r²SCAN run on full-Heusler HfNi2Sn, substitutional Sc on the Hf site, 1 in every 8 substituted finished: electronic DOS in a window of about ±0.4 eV centered on the Fermi energy = 0.510 states/eV per atom